Computed values

collision-limit rate theory on PBE0-D3(BJ)//ωB97X-D3(BJ) predicts that the gas-phase protolysis TiHCl3 + H2 → TiH2Cl2 + HCl (remark: the same calculation in ωB97M-V missed its lab check on rates; no saddle was found, and the real rate may be far lower) has a common logarithm of an upper bound on the second-order rate coefficient in cm³ molecule⁻¹ s⁻¹ at 100 °C in the infinite-pressure limit of -33.7, a common logarithm of an upper bound on the second-order rate coefficient in cm³ molecule⁻¹ s⁻¹ at 200 °C in the infinite-pressure limit of -28.2, a common logarithm of an upper bound on the second-order rate coefficient in cm³ molecule⁻¹ s⁻¹ at 300 °C in the infinite-pressure limit of -24.6 and a common logarithm of an upper bound on the second-order rate coefficient in cm³ molecule⁻¹ s⁻¹ at 400 °C in the infinite-pressure limit of -22.1.